{"compound": "Ru4Ir", "space_group": "Cm", "system": "+3% strain along [010], no Poisson relaxation", "method": "MACE-MPA-0 (machine-learned potential)", "energy relative to the unstrained cell [meV/atom]": 24.99, "uniaxial stress, positive in tension [GPa]": 18.04}
{"compound": "hafnium silicon telluride (HfSiTe)", "system": "nanosheet, both in-plane lattice constants changed by +2%", "method": "optB88-vdW", "lowest optical phonon at the zone centre (negative if imaginary) [cm⁻¹]": 42.55}
{"compound": "cesium iodide (CsI)", "space_group": "Fm-3m", "method": "LDA", "Poisson's ratio (Hill average)": 0.322, "longitudinal speed of sound in a polycrystal [km/s]": 2.271, "transverse speed of sound in a polycrystal [km/s]": 1.163, "elastic Debye temperature [K]": 103.6, "measured": "CsI (CsCl structure, Pm-3m): longitudinal speed of sound 2.212 km/s (polycrystal, derived from elastic constants and density, VRH average), transverse speed of sound 1.267 km/s (polycrystal, derived from elastic constants and density, VRH average); CsI (CsCl type, Pm-3m): Poisson's ratio 0.26, Debye temperature 101 K (298 K, diffraction, X-ray Debye-Waller factors)"}
{"compound": "AlN", "space_group": "Fm-3m", "system": "-2% biaxial strain in the (001) plane", "method": "PBE", "energy relative to the unstrained cell [meV/atom]": 10.59, "mean in-plane stress, positive in tension [GPa]": -10.39}
{"compound": "Ge3Si7", "space_group": "Imm2", "method": "Tersoff (force field)", "volume [Å³ per atom]": 20.8}
{"compound": "ordered Hf0.5Zr0.5O2", "space_group": "P-4m2", "method": "MACE-MPA-0 (machine-learned potential)", "remark": "without LO-TO splitting", "top optical phonon [cm⁻¹]": 630}
{"compound": "SbVC2", "space_group": "P63mc", "method": "PBE+D3(BJ)", "volume [Å³ per atom]": 16.0}
{"compound": "Hf3TiO8", "space_group": "I-42m", "system": "at 12 GPa", "method": "PBEsol", "change in volume [%]": -5.068}
{"compound": "magnesium oxide (MgO)", "system": "nanosheet", "method": "MS2", "calculated band gap [eV]": 3.21}
{"compound": "RuCo2PdSi8", "space_group": "R3m", "method": "PET-OMat-S (machine-learned potential)", "remark": "without LO-TO splitting", "top optical phonon [cm⁻¹]": 364}
{"compound": "tin (Sn)", "space_group": "Imma", "system": "(001) in-plane biaxial strain of -4.5%, no out-of-plane cell relaxation", "method": "GFN1-xTB (tight binding)", "remark": "doubtful", "energy relative to the unstrained cell [meV/atom]": 90.61, "mean in-plane stress, positive in tension [GPa]": -16.04}
{"compound": "ordered Sn0.75Ge0.25O2", "space_group": "Immm", "system": "biaxial ε_∥ = +1%, (100) plane", "method": "HSE06@PBE", "calculated smallest direct gap [eV]": 2.687}